Simulation summary

a-InGaO (In:Ga = 1:5), O atom (bonded to 3 Ga; 3.25 Å from the defect) at an O vacancy with one H 2.2 Å away (charge -1; as H on metal; the missing O was bonded to 3 Ga; the metals nearest to the vacant site are Ga at 1.5 Å, Ga at 1.6 Å, Ga at 2.2 Å, In at 3.2 Å and Ga at 3.4 Å) by LAK on r2SCAN geometries (remark: such values missed their lab check; a learned potential made the glass; metals trap two of the electrons, and in HSE06 such forms are almost never as stable as charge +1) → C_Q (e²qQ/h) of ¹⁷O 4.27 MHz
amorphous In-Ga-Zn-O (In:Ga:Zn = 10:1:1), In atom (bonded to 5 O; 2.89 Å from the defect) (the lower in coupling of 2 such) at interstitial H (charge -1; as H on metal; nearest metals In at 1.8 Å, Ga at 2.3 Å, In at 2.9 Å, In at 2.9 Å and In at 3.7 Å) by DFT-r2SCAN (remark: such values missed their lab check, which had only other elements; a learned potential made the glass; usually not the lowest form at this charge) → indium-115 quadrupolar coupling C_Q -224 MHz, quadrupolar asymmetry parameter ηQ 0.66
Mo_Si defect near the amorphous SiO2/1L MoS2 interface, layer: amorphous SiO2, distance from interface 2: 3.1 Å, bonded atoms: 4 O by HSE06+D3(BJ) (remark: one site in one model; this method missed its lab check) → A_iso(95Mo) of the atom with the highest spin population, q = +1 95.3 MHz
amorphous Ga-Zn oxide (Ga:Zn = 1:1), Zn atom (neighbours O at 1.87, 1.95, 1.97 and 2.45 Å; nearest metal Zn at 2.74 Å; 2.5 Å from the defect) at an O vacancy (charge +2; the missing O was bonded to 4 Zn; nearest metals Zn at 2.3 Å, Zn at 2.5 Å, Zn at 2.7 Å, Zn at 2.7 Å and Ga at 3.3 Å) by DFT-r2SCAN (remark: such values missed their lab check; a learned potential made the glass) → ⁶⁷Zn C_Q 45.8 MHz, quadrupolar asymmetry parameter ηQ 0.53
cubic BAs (space group F-43m), Cd_B at the B core of the 30° Shockley partial dislocation, Burgers vector 1/6⟨112⟩, line along ⟨110⟩, glide plane (111), core structure: glide set, with its core atoms paired along the line, one defect per 13.5 Å of line by DFT-r2SCAN (remark: not checked against measurements; includes the potential of a charged line, which depends on the cell) → ε(0/-1) − E_VBM,bulk at the core 0.54 eV
Pd at the Σ7 [-111] symmetric tilt boundary with a (321) boundary plane in bcc Mo, solute coverage of one atom per 0.93 nm² by RPBE (remark: the same calculation in r2SCAN missed its lab check) → lowest segregation energy, referenced to a substitutional site in bulk Mo (negative values favour segregation) -0.99 eV
In2O3 with an amorphous structure, In atom (neighbours O at 2.09, 2.13, 2.13, 2.16, 2.41 and 2.62 Å; nearest metal In at 3.06 Å; 2.49 Å from the defect) at an O vacancy (charge +2; the missing O was bonded to 4 In; nearest metals In at 2.3 Å, In at 2.5 Å, In at 2.5 Å, In at 2.7 Å and In at 3.7 Å) by LAK on r2SCAN geometries (remark: such values missed their lab check, which had only other elements; a learned potential made the glass) → indium-115 quadrupolar coupling C_Q -172 MHz, quadrupolar asymmetry parameter ηQ 0.24
dissociation of adsorbed HCOOH into adsorbed CHOH and O on C2H5-precovered Ru(0001) (4.9 C2H5 per nm²), cell cross-section 1.02 nm^2 by r2SCAN+rVV10//rev-vdW-DF2 (remark: the same calculation in rev-vdW-DF2 missed its lab check on clean surfaces' barriers; the layer rearranges into a higher form than its reference, and a lower one may exist; an adsorbed state may be short-lived; the layer has a lower arrangement that the search missed; the barrier may be too high, as the path starts above the reactants' lowest state; the search may have missed a lower arrangement of the layer) → ETS − E(separately adsorbed products) 1.63 eV
rutile-type TiO2 with 1 In and 1 P substituted on the Ti sublattice per 16-formula-unit cell, lowest-energy configuration in the search, zero-stress geometry, symmetry Cm by DFT (LDA) (remark: not checked against measurements) → calculated band-gap energy 1.77 eV
H_i in amorphous SnO2, 156-atom model no. 1 by HISS (remark: a learned potential made the glass; not checked against measurements) → conduction band minimum minus the (+1/-1) transition level from the lowest formation energy over sites in each charge state (only the hydride included for -1) -0.81 eV, CTL (+1/-1) depth from the CBM, most stable site at each charge -0.23 eV
amorphous Al2O3 on an amorphous InGaZn4O7 substrate, O atom (bonded to 3 Zn at 1.88 to 2.00 Å and 1 Sn at 2.24 Å; bonded to the added Sn; 6.1 Å into the amorphous InGaZn4O7 from the other interface) at Sn on Zn's site with added H (charge +1; 6.2 Å into the amorphous InGaZn4O7 from the interface) in a stack by r2SCAN ΔSCF on HSE06 geometries (remark: atoms' shifts narrowly missed their lab check; one small model of the interface; includes a wider rearrangement of the stack) → core-level shift (CLS) of O 1s from its mean binding energy inside the pristine (defect-free) amorphous InGaZn4O7 0.63 eV
SiO2 on Si(111), O atom (bonded to 2 Si at 1.61 to 1.62 Å with an angle of 124°; 3.4 Å from the defect's centre; 5.8 Å into the amorphous SiO2 from the interface) at an O vacancy (charge 0; 2.5 Å into the amorphous SiO2 from the interface) in a stack by r2SCAN ΔSCF on HSE06 geometries (remark: atoms' shifts narrowly missed their lab check; one small model of the interface) → XPS binding-energy shift of O 1s from the same atom's defect-free value 0.05 eV
single hafnium atom on the (100) face of rhodium by transition-state theory on PBEsol with r2SCAN+rVV10's prefactor (remark: the same calculation in r2SCAN+rVV10 missed its lab check on barriers; the prefactor is assumed, and may be tenfold off) → exchange rate per path with a surface atom at 25 °C 5.5e-15 s⁻¹, exchange rate per path with a surface atom at 100 °C 1.2e-09 s⁻¹, exchange rate per path with a surface atom at 250 °C 0.0014 s⁻¹, exchange rate per path with a surface atom at 400 °C 3.2 s⁻¹
atomic H adsorbed on Al/Rh-terminated RhAl(110) precovered with 5.9 AlCl per nm², 1.01 nm² cell by optB88-vdW//rev-vdW-DF2 (remark: the same calculation in rev-vdW-DF2 missed its lab check on clean surfaces) → formation energy E_f with respect to gaseous H2 0.07 eV, E_ads − E_ads(clean surface), positive if weaker 0.51 eV
InAlP2 (P-4m2) with Zn on 6.25% of the Al sites (6.8×10²⁰ cm⁻³), ordered alloy, periodic array of neutral dopants, at the undoped r2SCAN lattice, site symmetry -42m by DFT-r2SCAN (remark: not checked against measurements) → mean Zn nearest-neighbour bond length 2.392 angstrom, magnitude of the Zn off-centring from the lattice site 0.00 angstrom, average distance from the original host atom to its nearest neighbors before substitution 2.389 angstrom
3C-SiC (space group F-43m), substitutional fluorine impurity at the carbon site, defect charge +2, spin magnetic moment 1 μB by DFT-PBEsol (remark: from a small supercell, whose images affect the defect strongly) → minimum fluorine–silicon separation r_min 1.92 angstrom, interatomic distance r between F and its 2nd–4th closest Si atoms 2.27 angstrom
cubic AlGa7As8 (space group F-43m), substitutional niobium impurity at the aluminum site, atomically ordered alloy by r2SCAN with HSE06 band edges (remark: a charge may not be stable) → highest stable defect charge state 2 e
amorphous In-Ga-Zn-O (In:Ga:Zn = 1:2:1), Ga atom (bonded to 5 O at 1.83 to 2.22 Å), no defects, quench #8 by LAK on r2SCAN geometries (remark: such values missed their lab check; a learned potential made the glass) → ⁷¹Ga C_Q -20.7 MHz
(101) surface of α-cristobalite SiO2 with 4.9 Q³ silanols per nm², reaction O-AlMeCl* + H2 → O-AlHCl* + CH4 (co-reactant's ligand exchange; following O-H* + AlMe2Cl → O-AlMeCl* + CH4; the grafted Al is bonded to one O and one OH of the surface), slab area 1.63 nm² per cell by HSE06-D3(BJ)//r2SCAN+rVV10 → calculated thin-slab band gap with surface states for the starting surface 6.39 eV, vacuum-aligned highest occupied eigenvalue of the initial slab -7.99 eV, lowest unoccupied energy level of the starting slab with respect to vacuum -1.60 eV, calculated band gap of the thin slab at the transition state (surface states included) 5.34 eV, calculated band gap of the thin slab after the reaction step (surface states included, any gas-phase product removed) 6.81 eV, top of the slab's occupied states referenced to vacuum after the step once any gaseous product has left -8.45 eV
tetragonal Al3Ti (space group I4/mmm), bound Ar–vacancy pair, with the vacancy on the Ti site, by RPBE on rescaled r2SCAN geometries (remark: not checked against measurements; the lowest interstitial has a host atom off its site, which may take a high barrier to reach; in the undisturbed crystal it would dissolve less, bind to vacancies much more strongly and perhaps move faster) → log10 of the vacancy-to-host-atom ratio at which half of the argon is trapped at 100 °C -45.6, log10 of the vacancy-to-host-atom ratio at which half of the argon is trapped at 400 °C -25.3, log10 of the vacancy-to-host-atom ratio at which half of the argon is trapped at 800 °C -15.9
Al(CH3)3Cl* → Al(CH3)3* + Cl* step on Al-terminated D0₂₃-ZrAl3(110) by rev-vdW-DF2 → breaking Al-Cl bond distance at the TS 3.52 angstrom, abs(ν_imag) at the TS, rigid slab 55 cm⁻¹, total net Bader charge of the adsorbed species in the TS geometry -0.95 e, ZPE correction to Ea,fwd -0.03 eV
A-La2O3, substitutional aluminum impurity at the lanthanum site paired with the hydrogen interstitial, charge -1, Cs symmetry, local vibrational mode: the 7th highest of 7, mainly a stretch of O-Al by DFT-r2SCAN → kinetic energy distribution (KED) fraction for the Al atom in the defect 0.34, fraction of the mode's kinetic energy on one O atom 1.81 Å from the defect Al atom 0.31, fraction of the mode's kinetic energy on an O atom 1.79 Å from the defect's Al (larger fraction of 2 such atoms) 0.07, proportion of the vibrational mode's kinetic energy carried by an O neighbour 1.79 Å away from the Al of the defect (lesser share of 2 such neighbours) 0.07, fraction of the mode's kinetic energy on one O atom 1.78 Å from the defect Al atom 0.06, polar angle θ of the displacement relative to c (defect Al) 1 °
unsupported (010) nanosheet comprising 5 cationic layers of m-Hf0.5Zr0.5O2 (P21/c), interleaved Hf and Zr atomic planes, adsorbate-free by one-shot HSE06 on r2SCAN+rVV10 orbitals and geometries (remark: this method missed its lab check; the k-mesh can miss a band edge) → ionization energy (IE) from the bulk VBM to the mean vacuum level of the two faces 8.87 eV
amorphous-phase As2Se3, one H2O molecule, at rest in the deepest energy well of a single cell, centered 2.77 Å from the closest atom of the undisturbed matrix, with a closest contact of 2.38 Å between H and Se by r2SCAN+rVV10 (remark: a learned potential made the glass) → ω_harm of the guest (7th highest mode, fixed host) 160 cm⁻¹, ω_harm of the guest (8th highest mode, fixed host) 130 cm⁻¹, ω_harm of the guest (9th highest mode, fixed host) 90 cm⁻¹